First-principles data

Formula, Space group, System, Functional, Remark, Result
gas-phase reaction Si(CH3)3(N(CH3)2) + SiH3OH → Si(CH3)3(OSiH3) + HN(CH3)2, -, "second reactant: a molecular model of a lone silanol, in its smallest model; surface modeled: silica", PBE0-D3(BJ)//ωB97X-D3(BJ), not checked against measurements, activation enthalpy at 298 K relative to the separated reactants on the singlet surface 39.7 kJ/mol
α-quartz SiO2(0001) with a geminal silanol surface concentration of 9.7 × 10¹⁴ cm⁻², -, "surface O atom (bonded to H and Si; accepting an H bond from O, donating an H bond to O; 0.3 Å below the surface's top heavy atom; one of 14 alike)", PBEsol ΔSCF on r2SCAN+rVV10 geometries, "its lab check passed, but had no case like this", "O 1s core ionization energy (vacuum-level reference, calibrated using one measured peak) 538.28 eV; O 1s binding energy shift relative to the substrate peak 0.30 eV"
CaNi2Si, P63/mmc, -, r²SCAN, not checked against measurements, "area fraction of open FS sheets 96 %; S_h,closed/S_FS (area ratio, closed hole pockets to total Fermi surface) 4 %"
CH3N(CH)CH3 adsorbate on the Al/Ni-terminated NiAl(110) facet, -, -, rev-vdW-DF2, -, shortest C–Ni bond length between adsorbate and surface 1.98 Å; shortest C–Al bond length between adsorbate and surface 2.02 Å; shortest N–Al bond length between adsorbate and surface 2.04 Å; longest C–N bond in the adsorbed species 1.50 Å
Ru(0001) (clean surface), -, "Si atom (in C3H9Si; bonded to 3 C, and to Ru of the surface) of the adsorbed product of the step SiMe3(NMe2) → SiMe3* + NMe2*, coverage 0.99 per nm²", RPBE ΔSCF on r2SCAN+rVV10 geometries, "its lab check passed, but had no case like this; the product may have lower forms", "Si 2p3/2 BE (vs. E_F, one-point calibration to experiment) 99.08 eV"
P-decorated Σ7(321)/[-111] STGB in bcc-Mo, -, 1.08 solute atoms per nm², GGA-PBEsol, the same calculation in r2SCAN missed its lab check, energy change on moving the solute from its most stable bulk Mo site to the most stable segregation site (negative if bound) -1.55 eV
K2Cu5Te5, Cmcm, "r2SCAN structure, axes a < b < c", r2SCAN + SOC + Boltzmann transport with a constant mean free path, "not checked against measurements; without dispersion, so weakly bound layers or chains may lie too far apart", "transverse orbital magnetoresistance ratio averaged over three axes for field times mean free path of 100 T nm 2.4 %; transverse orbital magnetoresistance ratio averaged over three axes for field times mean free path of 1000 T nm 91 %; longitudinal orbital MR ratio [ρ(B) − ρ(0)]/ρ(0) at Bℓ = 100 T nm, three-axis mean 0.83 %; longitudinal orbital MR ratio [ρ(B) − ρ(0)]/ρ(0) at Bℓ = 1000 T nm, three-axis mean 11 %"
Mn substituting for Si at the (110) twin boundary in MnP-type NiSi, -, 2.94 solute atoms per nm², r2SCAN + Landauer transport, this method missed its lab check on pure metals' clean boundaries; what a magnetic solute adds depends strongly on the functional; may not be converged, additional specific resistance due to the solute 0.48 fΩ m²; area-specific resistance 1.65 fΩ m²; 1 − T̄ (T̄ = mean electron transmission probability) 49.9 %; G/A (Landauer) 0.3029 ×10¹⁵ S/m²
amorphous InGaZnO4 (cooled at 270 K/ps), -, "Zn atom (bonded to 5 O; 2.80 Å from the defect) at interstitial H (charge +1; as a hydroxyl; nearest metals Ga at 2.5 Å, Ga at 2.6 Å, Ga at 2.7 Å, In at 2.8 Å and Zn at 2.8 Å)", LAK on r2SCAN geometries, such values missed their lab check; a learned potential made the glass, nuclear quadrupole coupling constant C_Q of ⁶⁷Zn 18.4 MHz
a vacancy of Ga paired with O in place of N at the 180° domain wall on (21-30) in wurtzite GaN, -, "an IDB* with a kink every 2½ cells, whose step moves those kinks, charge -2, defect at (0.333, 0.667, 0) and (-0.333, 0.333, 0) of the non-polar parent's cell, one defect per 87 Å² of wall", PBEsol on r2SCAN+rVV10 geometries, not checked against measurements, "ΔE‡ for motion of the undefected domain wall, same area of wall 1.095 eV"
2H-WSe2, P63/mmc, Ge on Se's site, r2SCAN+rVV10 with HSE06 band edges, -, "ZPL of the conduction-band-to-defect transition (initial charge state 0) 1.03 eV; d_FC (electron capture, initial charge state 0) 0.32 eV; mean phonon energy ħω for electron capture at q = 0 21 meV; S (Huang–Rhys, lower bound) for e⁻ capture at q = 0 15.0; classical barrier for nonradiative electron capture in the 0 charge state 0.40 eV; spectral width of the emission at T = 300 K (e⁻ capture, initial q = 0) 0.31 eV"
gas-phase reaction MnCp(CO)2(PEt3) → MnCp(CO)2 + PEt3, -, -, r2SCAN-D4//PBE0-D3(BJ), this method missed its lab check; a ground state's spin is unsure, bond dissociation enthalpy at 298 K 230.9 kJ/mol
amorphous In-Ga-Zn oxide (In:Ga:Zn = 1:1:2), -, "Ga atom (bonded to 4 O; 2.63 Å from the defect) at an O vacancy (charge +2; the missing O was bonded to 1 In, 1 Ga and 2 Zn; nearest metals Zn at 2.4 Å, Zn at 2.4 Å, Ga at 2.6 Å, Zn at 3.3 Å and Ga at 3.4 Å)", r²SCAN, "not checked against measurements; a learned potential made the glass; includes a lasting rearrangement of the glass; without the cell's charged background, about 0.2 eV higher per unit of positive charge; with the core hole its sign may differ", initial-state Ga 1s binding energy relative to the average for gallium in the defect-free film 0.04 eV; initial-state ΔBE(Ga 1s) vs. the same atom without the defect -0.33 eV
bare m-WO3(001) surface, -, "etch step HCl(g) → Cl (on 1 W) + H (on 1 O) (HCl splitting its H-Cl bond, starting over W and O), 1.08 nm² cell", transition-state theory on HSE06-D3(BJ)//r2SCAN+rVV10, not checked against measurements, "log10 of the rate of passing over the activation barrier in s⁻¹ per available site, gas reactant at 1 Torr, 600 °C 4.2; log10 k_ads→TS (s⁻¹) at 25 °C, adsorbed state as reactant 9.8; log10 k_ads→TS (s⁻¹) at 250 °C, adsorbed state as reactant 10.8; log10 k_ads→TS (s⁻¹) at 600 °C, adsorbed state as reactant 11.4"
"clean Si(001)-2×1, with its top three layers of Ge", -, "reaction PH3(g) → PH2* + H* (dissociative adsorption) at the two atoms of one dimer (bare Ge and bare Ge), 2.36 nm² cell", transition-state theory on rev-vdW-DF2//r2SCAN+rVV10, r2SCAN+rVV10 missed its lab check on barriers, log10 of the gas-surface reaction rate in s⁻¹ per free site at a reactant gas pressure of 1 Torr and 400 °C 1.0; log10 of the gas-surface reaction rate in s⁻¹ per free site at a reactant gas pressure of 1 Torr and 600 °C 1.4; log10 of the gas-surface reaction rate in s⁻¹ per free site at a reactant gas pressure of 1 Torr and 800 °C 1.6; log10 of the gas-surface reaction rate in s⁻¹ per free site at a reactant gas pressure of 1 Torr and 1000 °C 1.8; log10 k_ads→TS (k in s⁻¹) at 400 °C 5.7; log10 k_ads→TS (k in s⁻¹) at 600 °C 7.2
"Er-doped layered hexagonal GaN (16.7% of cation sites, layers held flat)", -, "stress-free, one quasi-random Ga40Er8N48 cell", r2SCAN+rVV10, not checked against measurements, energy relative to the wurtzite-type (B4) structure 358.6 meV per formula unit
amorphous In-Zn oxide (In:Zn = 1:1), -, "H atom (of a hydroxyl; nearest O at 1.022 and 1.48 Å; its O has Zn at 2.14 Å (which has 4 O), In at 2.19 Å (5 O), In at 2.23 Å (6 O)) at interstitial H (charge -1; as a hydroxyl; nearest metals Zn at 2.5 Å, In at 2.6 Å, In at 2.7 Å, Zn at 2.8 Å and In at 2.8 Å)", r²SCAN, "such values missed their lab check, which had only other elements; a learned potential made the glass; it may ionize in a larger cell; metals trap two of the electrons, and in HSE06 such forms are almost never as stable as charge +1; includes a lasting rearrangement of the glass", NQCC C_Q for ²H 0.141 MHz; EFG tensor asymmetry 0.03
EtSH adsorbed on amorphous Al2O3 with 7.2 OH per nm², -, "coverage 0.90 per nm², intact", RPA@PBEsol//r2SCAN+rVV10, "not checked against measurements; one small patch, and a learned potential made the glass; the surface is metastable, as it has a lower form", adsorption energy (negative if bound) -0.61 eV
S substituting for Ti at the coincidence interface of C54 TiSi2(001) with Si-terminated 3C-SiC(111), -, "one solute atom per 0.59 nm², matched at 3:7 surface cells, rotated by 10.7°, SiC strained by 1.6% and 1%, with a the shortest axis and c the longest", r²SCAN, "not checked against measurements; an idealized interface, with no sites tried inside the SiC; the solute relaxes over 1 Å off that site", "segregation energy at the most stable site, relative to a substitutional site in bulk TiSi2 (negative = favorable segregation) -2.78 eV"
4H-SiC (P63mc) with P on 6.25% of the Si sites (3.0×10²¹ cm⁻³), -, "periodic array of neutral dopants, site beside 4 C (quasi-cubic), at the undoped r2SCAN lattice, site symmetry 3m, no spin-orbit coupling", TASK on r2SCAN geometries, "not checked against measurements; another form is close in energy, and other methods may prefer it", Fermi energy above the conduction band edge for jellium doping of the pure host to the same electron density 0.613 eV
Ga-doped tetragonal (P42/nmc) ZrO2 with Ga on 6.25% of cation sites and compensating vacancies on 1.56% of O sites, -, "stress-free, one quasi-random Zr30Ga2O63 cell", HSE06 on r2SCAN+rVV10 geometries, not checked against measurements, "E_HOMO − E_HOMO(polar Pca2_1 phase), anion-aligned -0.15 eV; CBO with respect to the polar Pca21 phase, aligned at the anions 0.24 eV"
Hf5Rh2In4, Pbam, "r2SCAN structure, axes c < a < b", GGA-PBEsol, -, "(ρ₀λ)_a, constant mean free path 66.0 ×10⁻¹⁶ Ω m²; ρ₀λ product along b (constant mean free path approximation) 160 ×10⁻¹⁶ Ω m²; product of bulk resistivity and electron mean free path for current along c, with constant mean free path 15.0 ×10⁻¹⁶ Ω m²; constant-mean-free-path ρλ (harmonic mean over the three principal axes) 34.1 ×10⁻¹⁶ Ω m²"
a-HfO2 with a surface OH coverage of 6.7 per nm², -, "reaction Ru(PhEt)(Et-chd) → Ru(PhEt)* + Et-chd (Ru(PhEt)(Et-chd) = (1-ethyl-1,4-cyclohexadiene)(ethylbenzene)ruthenium), 1.19 nm² cell", optB88-vdW//r2SCAN+rVV10, r2SCAN+rVV10 missed its lab check on barriers; a higher saddle may lie on the way; a lower path may exist; a structure isn't fully relaxed; crowded by its periodic images; one patch of a glass that a learned potential made; the saddle may be that of another motion, activation barrier from the adsorbed state 2.48 eV
CH2C(CH2)NC(CH3)NCCH2 adsorbed on Ni-terminated δ-Ni2Si(100) (axes b < a < c), -, -, r2SCAN+rVV10//rev-vdW-DF2, the same calculation in rev-vdW-DF2 missed its lab check, "ΔE_f (vs. CH4(g), NH3(g), H2(g)) 8.31 eV"
beta-Ga2O3, -, "W-on-Ga substitution (W_Ga), octahedral Ga site, charge +3, no free-carrier scattering, 1e20 defects/cm³, averaged over directions", HSE06 (partly with r2SCAN force constants) + T-matrix and Boltzmann transport, the same calculation in r2SCAN missed its lab check on dopants that give free carriers; the change in the bonds probably reaches beyond the atoms calculated, lattice thermal conductivity κ_L at 300 K in the mass-only approximation for defect scattering 13.9 W/(m·K)
SiH3SiH2SiH2* → SiH2SiH2* + SiH3* on the Si-terminated (10-11) surface of hexagonal MoSi2, -, -, harmonic transition-state theory on r2SCAN+rVV10//rev-vdW-DF2, "the same calculation in rev-vdW-DF2 missed its lab check on barriers; a bond is so stretched that an adsorbate may be little more than its pieces; only an estimate, as no saddle converged; further bonds break past the saddle", "log10(k_1/s⁻¹), forward step, T = 200 °C 3.4; log10(k_1/s⁻¹), forward step, T = 300 °C 5.1; log10(k_1/s⁻¹), forward step, T = 400 °C 6.2"
P segregated at the Σ9 (221)[1-10] symmetric tilt grain boundary in fcc Cu, -, "most stable interstitial site, one solute atom per 0.77 nm²", r²SCAN, this method missed its lab check, energy of the segregated solute minus that of the solute on a substitutional site in bulk Cu -0.23 eV
AlAs, -, "Sb-on-Al substitution (Sb_Al), neutral, 1e20 defects/cm³", HSE06 (partly with r2SCAN force constants) + T-matrix and Boltzmann transport, "the same calculation in r2SCAN missed its lab check; from a small supercell, whose images affect the defect strongly; the force constants are rough", average defect scattering rate of 0.5 THz phonons from the force-constant difference alone 0.35 ns⁻¹; average defect scattering rate of 1 THz phonons from the force-constant difference alone 11 ns⁻¹; average defect scattering rate of 1.5 THz phonons from the force-constant difference alone 410 ns⁻¹; average defect scattering rate of 2 THz phonons from the force-constant difference alone 98 ns⁻¹; average defect scattering rate of 3 THz phonons from the force-constant difference alone 70 ns⁻¹; average defect scattering rate of 4 THz phonons from the force-constant difference alone 57 ns⁻¹
hydrogen-passivated silicon (110) surface outside the reaction site, -, "reaction SbH3(g) → SbH2* + H* (dissociative adsorption) at two bonded surface atoms (bare Si and bare Si), 1.25 nm² cell", rev-vdW-DF2//r2SCAN+rVV10, not checked against measurements, "adsorption energy before reaction, E(adsorbed) − E(separated) -0.50 eV; reaction energy with the separated reactants as the zero of energy, to the product -2.53 eV"
gaseous isopropoxodimethylaluminium dimer ([AlMe2(OiPr)]2), -, "C atom (bonded to 3 H and Al; one of 4 alike), isolated molecule", r2SCAN+rVV10, -, C-H bond distance 1.09 Å; C-Al bond distance 1.96 Å
MgGa2, P63/mmc, r2SCAN structure, LAK + Boltzmann transport with a constant relaxation time, the same calculation in r2SCAN missed its lab check on Hall coefficients for a constant mean free path, initial slope dρ_H/dB of the ordinary Hall resistivity for B ∥ a at 295 K (negative if electron-like) -2.22 ×10⁻¹⁰ m³/C; normal Hall coefficient at 295 K in a weak magnetic field parallel to c (negative for n-type conduction) -1.44 ×10⁻¹⁰ m³/C; direction-averaged ordinary low-field Hall coefficient R_H at 295 K (negative for electrons) -1.96 ×10⁻¹⁰ m³/C
gaseous HfCl2(NMe2)2⁺, -, "doublet, cation of: dichlorobis(dimethylamido)hafnium", ωB97X-D3(BJ), -, stockholder (Hirshfeld) charge on Hf 0.77 e; net charge on each Cl atom from Hirshfeld population analysis -0.14 e; lowest Hirshfeld group charge among the N(CH3)2 ligands 0.10 e; max. Hirshfeld charge per NMe₂ ligand 0.42 e; Hirshfeld spin population on the Hf atom -0.04; unpaired spin population on each chlorine from Hirshfeld analysis 0.00